DFT results

compound & method & result \\
\hline
Ga_Ge substitutional defect with 3 Ti, 1 Ge and 3 Si neighbours in the a-Ti$_{0.50}$(Si,Ge)0.50 contact layer on Si$_{0.5}$Ge$_{0.5}$ (site 10 of sample 7) & PET-MAD (a learned potential, unrelaxed) & segregation energy from the bulk -0.187 eV \\
Se dopant occupying Si site 3 in plane 1 of an amorphous Ti$_{0.50}$Si$_{0.50}$ contact to Si (6 Ti and 2 Si nearest neighbors, sample 11) & HSE06 with spin–orbit coupling & segregation energy from the bulk -2.15 eV; shift of the electron barrier -0.0411 eV \\
a-Ti$_{0.50}$Si$_{0.50}$/Si contact sample #3 with Si-site B in the film (site #2, neighbors 4 × Ti, 4 × Si) & r2SCAN (VASP, relaxed) & segregation energy from the bulk -0.193 eV; shift of the electron barrier 0.0595 eV; volume added by the dopant -5.38 Å³ \\
P dopant occupying Si site 1 in plane 1 of an amorphous Pt$_{0.50}$Si$_{0.50}$ contact to Si (2 Pt and 2 Si nearest neighbors, sample 2) & r2SCAN (our DFT code, on VASP's structure) & segregation energy from the bulk -0.827 eV; shift of the electron barrier -0.137 eV \\
a-Ti$_{0.50}$Si$_{0.50}$/Si contact sample #15 with Si-site In in the film (site #4, neighbors 6 × Ti, 2 × Si) & PET-MAD (a learned potential, unrelaxed) & segregation energy from the bulk -0.728 eV \\
B substituting for Ge in plane 1 at the interface of amorphous Ti$_{0.50}$(Si,Ge)0.50 on Si$_{0.5}$Ge$_{0.5}$ (site 3, with 1 Ti, 2 Ge and 2 Si neighbors, sample 17) & PET-MAD (a learned potential, unrelaxed) & segregation energy from the bulk -0.0626 eV \\
Al for Si in plane 1 (site 5, with 1 Ti and 4 Si as neighbours) at a contact of amorphous Ti0.50Si0.50 on Si, wide sample 6 & r2SCAN (VASP, relaxed) & segregation energy from the bulk -1.14 eV; shift of the electron barrier 0.0693 eV; volume added by the dopant 7.85 Å³ \\
Al substituting for Ge in plane 2 at the interface of amorphous Ti$_{0.33}$(Si,Ge)0.67 on Si$_{0.5}$Ge$_{0.5}$ (site 4, with 1 Ti, 3 Ge and 1 Si neighbors, sample 4) & HSE06 (VASP, unrelaxed) & segregation energy from the bulk -1.08 eV; shift of the electron barrier 0.372 eV \\
Sb dopant occupying Si site 1 in plane 1 of an amorphous Ti$_{0.50}$Si$_{0.50}$ contact to Si (2 Ti and 4 Si nearest neighbors, sample 14) & PET-MAD (a learned potential, unrelaxed) & segregation energy from the bulk 0.988 eV \\
S for Ge in the film (site 1, with 3 Ti, 1 Ge and 1 Si as neighbours) at a contact of amorphous Ti0.50(Si,Ge)0.50 on Si0.5Ge0.5, sample 16 & PET-MAD (a learned potential, unrelaxed) & segregation energy from the bulk -2.34 eV \\
Sb for Ge in plane 3 (site 4, with 2 Ge and 2 Si as neighbours) at a contact of amorphous Ti0.50(Si,Ge)0.50 on Si0.5Ge0.5, sample 15 & r2SCAN (VASP, relaxed, spin orbit: False) & segregation energy from the bulk -0.749 eV; shift of the electron barrier -0.830 eV; volume added by the dopant 7.09 Å³ \\
amorphous Ti$_{0.50}$(Si,Ge)0.50 contact to Si$_{0.5}$Ge$_{0.5}$ with Ge replaced by Se in the film (site 12 of wide sample 7, neighbors: 4 Ti, 2 Ge) & r2SCAN (our DFT code, on VASP's structure) & segregation energy from the bulk -2.20 eV; shift of the electron barrier -0.0743 eV \\
As-for-Ge substitution at plane 3, site 3 (2 Ge + 2 Si coordination) in a-Ti$_{0.50}$(Si,Ge)0.50-on-Si$_{0.5}$Ge$_{0.5}$ contact sample 1 & r2SCAN (VASP, relaxed) & segregation energy from the bulk -0.566 eV; shift of the electron barrier -0.292 eV; volume added by the dopant 1.58 Å³ \\
As for Si in plane 4 (site 6, with 4 Si as neighbours) at a contact of amorphous Ti0.50Si0.50 on Si, wide sample 6 & PET-MAD (a learned potential, unrelaxed) & segregation energy from the bulk -0.0345 eV \\
a-Ti$_{0.50}$Si$_{0.50}$/Si contact sample #15 with Si-site Sn in the film (site #7, neighbors 7 × Ti, 1 × Si) & HSE06 with spin–orbit coupling & segregation energy from the bulk -0.288 eV; shift of the electron barrier -0.0339 eV \\
Ga for Si in plane 3 (site 1, with 4 Si as neighbours) at a contact of amorphous Ti0.50Si0.50 on Si, sample 1 & HSE06 with spin–orbit coupling & segregation energy from the bulk -1.43 eV; shift of the electron barrier 0.230 eV \\